Calculated properties

1. CsZnTlF4 [I4mm]: WC ΔE_f -2.26 eV atom⁻¹
2. AgPdTi4 [Cmmm]: OFR2 ΔE_f -0.24 eV atom⁻¹
3. RbKH2Cl4 [I422]: DFT-LDA (remark: doubtful: it includes the strain energy of another functional's geometry) ΔE_f -1.47 eV atom⁻¹
4. Ba2GaTaO6 [Fm-3m]: r²SCAN+rVV10 ΔE_f -3.09 eV atom⁻¹
5. BaCu2NSi2 [I4/mmm]: r2SCAN meta-GGA ΔE_f -0.54 eV atom⁻¹
6. Ga2In3P2Sb3 [C2]: DFT-LDA (remark: doubtful: it includes the strain energy of another functional's geometry) ΔE_f -0.15 eV atom⁻¹
7. ordered Ga2Se2.5S0.5 [Cm]: HSE06 hybrid DFT ΔE_f -0.71 eV atom⁻¹
8. YAgTe2 [P-421m]: r2SCAN meta-GGA ΔE_f -1.11 eV atom⁻¹
9. CuCdHgAs2O8 [P1]: r2SCAN meta-GGA ΔE_f -1.16 eV atom⁻¹
10. CaO6S2 [R3]: PBEsol+D3(BJ) ΔE_f -1.90 eV atom⁻¹
11. B4GaP5 [R3m]: TM ΔE_f -0.23 eV atom⁻¹
12. AlScSn [I4/mmm]: r²SCAN+rVV10 (remark: doubtful: it includes the strain energy of another functional's geometry) ΔE_f -0.49 eV atom⁻¹